Computed values

| Crystal | Space group | System | Theory | Remark | Substitution energy [eV] |
|---|---|---|---|---|---|
| Si₁₁C | Pmm2 | As_Si defect (site 5 of 7), site fraction 1/44 | mBEEF | doubtful: it includes the strain energy of another functional's geometry | 0.01 |
| AgCd2GaS4 | Pmn21 | Ni substituting for Ga, 1 in 4 | optB88-vdW | doubtful: it includes the strain energy of another functional's geometry | 2.20 |
| Al₆BAs₇ | R3m | Si_B defect, site fraction 1/4 | DFT-PBEsol | - | -1.29 |
| Al₇GaP₃As₅ | Pm | Zn_Al defect (site 6 of 7), site fraction 1/14 | DFT (LDA) | doubtful: it includes the strain energy of another functional's geometry | 1.32 |
| orthorhombic AgCNS | Pnnm | Sn substituting for S, 1 in 8 | DFT (LDA) | doubtful: it includes the strain energy of another functional's geometry | 2.12 |
| Al₃Ru₂ | I4/mmm | In_Ru defect, site fraction 1/10 | rVV10 | doubtful: it includes the strain energy of another functional's geometry | 2.68 |
| Ga₅In₃Sb₈ | P3m1 | Pb_Ga defect (site 1 of 5), site fraction 1/15 | PET-MAD-S 1.6+D3(BJ) (machine-learned potential) | - | 0.94 |
| Zn₇S₄Te₃ | R3m | I_Te defect (site 1 of 3), site fraction 1/9 | DFT-r2SCAN | - | 1.33 |
| Cu₂GeS₃ | Imm2 | Cd_Cu defect, site fraction 1/10 | MACE-MPA-0 (machine-learned potential) | - | 0.02 |
| InPd₆Fe | P4/mmm | Tl_In defect, site fraction 1/4 | DFT-PBEsol | - | 0.98 |
| ZnMg₄Sr₅ | P4/mmm | Al_Zn defect, site fraction 1/4 | PET-OMat-S (machine-learned potential) | - | 0.12 |
| Ga₄Pt₆La | P-6m2 | Li_Ga defect (9-fold site), site fraction 1/12 | MACE-MPA-0 (machine-learned potential) | - | 0.49 |
| monoclinic NbEuO₄ | - | Ti_Eu defect, site fraction 1/4 | DFT-PBEsol | - | 0.30 |
| SnTi₃ | Pm-3m | Li_Sn defect, site fraction 1/8 | r2SCAN+D3(BJ) | doubtful: it includes the strain energy of another functional's geometry | 2.50 |
| Sn₇Ru₃ | Im-3m | Fe_Sn defect (7-fold site), site fraction 1/28 | DFT-r2SCAN | - | 1.40 |
| ZnCuAgY₃Mg₃ | P3 | Al_Zn defect, site fraction 1/6 | DFT-HSE06 | - | -0.28 |
| CuAu₁₄Mg | P4/mmm | Ag_Au defect (site 4 of 5), site fraction 1/28 | DFT-PBEsol | - | 0.07 |
| CoIr₃La₂Si₄ | P-4m2 | Zr_La defect, site fraction 1/6 | DFT-HSE06 | - | 0.59 |
| Li₂B₂S₅ | Cmcm | Si_B defect, site fraction 1/8 | DFT-r2SCAN | - | 0.48 |
| Si₂GeSn | Fmm2 | In_Si defect, site fraction 1/16 | DFT-r2SCAN | doubtful | 0.22 |
| CoTiSi | P-62m | Cd_Ti defect, site fraction 1/9 | MACE-MPA-0 (machine-learned potential) | - | 2.75 |
| Ca₆S₅ | C2/m | Sb_S defect (site 3 of 3), site fraction 1/15 | DFT (LDA) | doubtful: it includes the strain energy of another functional's geometry | 3.40 |
| chalcopyrite SnCdAs₂ | I-42d | Co_Cd defect, site fraction 1/8 | DFT-r2SCAN | - | 1.57 |
| NbTaSc₂O₈ | C2 | N_O defect (site 4 of 4), site fraction 1/32 | r2SCAN+D3(BJ)-ATM | doubtful: it includes the strain energy of another functional's geometry | 5.41 |